Computed values

Formula & Space group & Case & Method & Harmonic mean of the directional hole effective masses [mₑ] & E_strain [meV/atom] & Uniaxial stress (tension positive) [GPa] \\
\hline
BiAgK2 & No. 63 & +1.5% uniaxial strain along [100], other dimensions held & DFT-PBE & 1.274 & 0.750 & 0.450 \\